Calculated properties

We ran DFT-r2SCAN on amorphous Fe41Zr19Co18P22 (remark: a learned potential made the glass; the density missed its lab check) and found that its mean coordination by solid-angle shells is 11.820 and its mean bond length by solid-angle shells is 2.667 Å.
We ran DFT-r2SCAN on amorphous Cu34Zr23Fe21P22 (remark: a learned potential made the glass; the density missed its lab check) and found that its mean coordination by solid-angle shells is 11.457 and its mean bond length by solid-angle shells is 2.703 Å.
We ran DFT-r2SCAN on amorphous Fe53Cr18Zr9P20 (remark: a learned potential made the glass) and found that its mean coordination by solid-angle shells is 11.907 and its mean bond length by solid-angle shells is 2.64 Å.
When amorphous Co56P21Zr12B11 is calculated with DFT-r2SCAN (remark: a learned potential made the glass; the density missed its lab check), the mean coordination by solid-angle shells is 11.145 and the mean bond length by solid-angle shells is 2.503 Å.
When amorphous Co89Nb11 is calculated with DFT-r2SCAN (remark: a learned potential made the glass; the density missed its lab check), the mean coordination by solid-angle shells is 12.600 and the mean bond length by solid-angle shells is 2.565 Å.
When amorphous Fe60Ni12B28 is calculated with DFT-r2SCAN (remark: a learned potential made the glass; the density missed its lab check), the mean coordination by solid-angle shells is 11.925 and the mean bond length by solid-angle shells is 2.407 Å.
We ran DFT-r2SCAN on amorphous Cu70Co20Ca10 (remark: a learned potential made the glass; the density missed its lab check) and found that its mean coordination by solid-angle shells is 12.057 and its mean bond length by solid-angle shells is 2.648 Å.
When amorphous Fe69Ni21Zr10 is calculated with DFT-r2SCAN (remark: a learned potential made the glass; the density missed its lab check), the mean coordination by solid-angle shells is 12.520 and the mean bond length by solid-angle shells is 2.629 Å.